According to SOGGA, spinel ZnTi₂O₄ ((111) biaxial strain, ε = -2%) has a theoretical band gap of 0.00 eV.
At the WC level, hafnium orthosilicate (HfSiO₄) (space group Cmmm, orthorhombic) shows a theoretical band gap of 1.67 eV. Experimentally, HfSiO4 (amorphous) has a band gap of 6.0 eV.